short-circuited Ru(0001)/Hf0.5Zr0.5O2(111)/Ru(0001) capacitor with a polar Pca2_1 film, 6 cation planes thick, ordered alloy, hcp Ru strained to fit the film, abrupt single-domain model, polarization counted from cubic fluorite, with Si in place of all the outermost cations at its top interface | PBEsol on r²SCAN+rVV10 geometries (remark: not checked against measurements; such voltages were far off in lab checks, mostly with the wrong sign) | internal bias voltage at zero displacement field (top minus bottom electron barrier height) 0.05 V
Pt(001)/P4mm-PbTiO3(001)/Pt(001) junction in short circuit, 17 cation planes thick, ending in PbO, fcc Pt strained to fit the film, abrupt single-domain model, with Sr in place of all the outermost cations at its top interface | LDA on r²SCAN+rVV10 geometries (remark: not checked against measurements; carriers spilled into the film in r2SCAN+rVV10, so barriers and fields reflect a pinned band edge, not the interface; such voltages were far off in lab checks, mostly with the wrong sign) | internal bias voltage at zero displacement field (top minus bottom electron barrier height) -0.42 V
a shorted capacitor of polar (Pca21) Hf0.5Zr0.5O2 (001) between Mo(110) electrodes, 8 cation planes thick, ordered alloy, bcc Mo strained to fit the film, abrupt single-domain model, polarization counted from cubic fluorite, with Ti in place of all the outermost cations at its top interface | r²SCAN+rVV10 (remark: not checked against measurements; such voltages were far off in lab checks, mostly with the wrong sign) | internal bias voltage at zero displacement field (top minus bottom electron barrier height) -0.01 V
short-circuited W(110)/Hf0.5Zr0.5O2(001)/W(110) capacitor with a polar Pca2_1 film, 8 cation planes thick, ordered alloy, bcc W strained to fit the film, abrupt single-domain model, polarization counted from cubic fluorite, with 1/2 O added for each outermost cation at its top interface | RPBE on r²SCAN+rVV10 geometries (remark: not checked against measurements; such voltages were far off in lab checks, mostly with the wrong sign) | internal bias voltage at zero displacement field (top minus bottom electron barrier height) -0.15 V
a shorted capacitor of wurtzite Al0.67Sc0.33N (0001) between Pt(111) electrodes, 8 cation planes thick, ordered alloy with zigzag chains of the rarer cation, fcc Pt strained to fit the film, abrupt single-domain model, with 1/3 N added for each outermost cation at its top interface | r²SCAN+rVV10 (remark: not checked against measurements; such voltages were far off in lab checks, mostly with the wrong sign) | internal bias voltage at zero displacement field (top minus bottom electron barrier height) 0.25 V